{"formula": "trigonal KLiPdCl₆", "sg": "P312, no. 149", "xc": "DFT (LDA)", "hole mass (harmonic mean over directions) [m_e]": 3.490, "shear modulus (Hill average) [GPa]": 7.75, "Young's modulus (Hill average) [GPa]": 20.90, "elastic constant C11 [GPa]": 37.72, "elastic constant C12 [GPa]": 19.39}
{"formula": "monoclinic NiPd₃Ge₄", "sg": "Cc, no. 9", "xc": "DFT-PBEsol", "volume [Å³ per atom]": 15}
{"formula": "LaAl", "sg": "Cmcm", "xc": "r²SCAN-L", "density of states within about 0.4 eV of the Fermi level [states/eV per atom]": 0.680}
{"formula": "AsP", "case": "two-dimensional crystal", "xc": "hybrid DFT (HSE06)", "ionization energy [eV]": 6.3}
{"formula": "tetragonal Pd₉GaSn₂", "sg": "I4mm, no. 107", "case": "neutral missing Sn atom (site 2 of 2), 24-atom host supercell, chemical potentials taken from the elemental phases", "xc": "r²SCAN+SOC", "remark": "doubtful: it includes the strain energy of another functional's geometry", "formation energy [eV]": 3.0}
{"formula": "MgIrCoAl", "sg": "F-43m", "xc": "PET-OMat-S (machine-learned potential)", "lowest optical phonon at the zone centre (negative if imaginary) [cm⁻¹]": 170.2}
{"formula": "In2Te", "case": "(100) film, about 9 Å thick, with Ag for the outermost In", "xc": "DFT (r2SCAN)", "work function [eV]": 4.8}
{"formula": "Cu2SiS3", "sg": "Cmc21", "case": "(100) surface, 16.2 Å film", "xc": "HSEsol", "remark": "doubtful: it includes the strain energy of another functional's geometry", "surface energy [J/m²]": 0.2}
{"formula": "orthorhombic copper germanate", "sg": "Pmma, no. 51", "xc": "DFT (LDA)", "density of states within about 0.4 eV of the Fermi level [states/eV per atom]": 0.340, "spin polarisation near the Fermi level [%]": -16.00, "largest spin moment on one atom [μB]": 0.277}
{"formula": "Ge2Sb4STe7", "sg": "Pm", "case": "neutral Sb vacancy (site 1 of 4), 28-atom cell, from the pure elements", "xc": "DFT (r2SCAN)", "remark": "doubtful: it includes the strain energy of another functional's geometry", "formation energy [eV]": 0.9}
{"formula": "tetragonal LaIrAl₃", "sg": "I4mm, no. 107", "case": "(1 0 0)-oriented surface, d_slab = 8.6 Å", "xc": "DFT (r2SCAN)", "mean distance to the nearest neighbour [Å]": 2.589, "distance between the film's outermost nuclei [Å]": 6.874, "shortest distance between two atoms [Å]": 2.428}
{"formula": "scandium oxybromide (ScOBr)", "case": "neutral missing O atom in a sheet, 24-atom host supercell, chemical potentials taken from the elemental phases", "xc": "hybrid DFT (HSE06)", "remark": "doubtful: it includes the strain energy of another functional's geometry", "formation energy [eV]": 6.7}
{"formula": "orthorhombic BaMnZnSe₃", "sg": "Cmcm, no. 63", "xc": "hybrid DFT (HSE06)", "net spin moment of the cell [μB]": 30, "largest spin moment on one atom [μB]": 4.673}
{"formula": "rhombohedral VMo₂CrO₆", "sg": "R3, no. 146", "xc": "DFT-PBEsol", "remark": "doubtful", "largest spin moment on one atom [μB]": 0.209}
{"formula": "orthorhombic HfPtSi", "sg": "Pnma, no. 62", "case": "Cu atom occupying a Si lattice site, substitution level 1/8", "xc": "r²SCAN-L", "calculated gap between filled and empty levels [eV]": 0.000}
{"formula": "Ag2La4HgSn", "sg": "Pmmm", "xc": "HISS", "volume [Å³ per atom]": 30}